Calculated properties

Crystal; Space group; Theory; Remark; Alloy formation enthalpy from the Immm parent compounds Sc₂InN₃ and Sc₂AlN₃ [meV/atom]
monoclinic scandium aluminum indium nitride Sc₄AlInN₆; #12; GGA-PBE; doubtful: it includes the strain energy of another functional's geometry; 8.847